Calculated properties

Crystal, Space group, Case, Theory, Remark, Substitution energy [eV]
Al3 Pd1 Zr2, "R-3m, No. 166", "vanadium on the zirconium site, 1-in-8 replacement", MS-PBEl, doubtful: it includes the strain energy of another functional's geometry, 0.77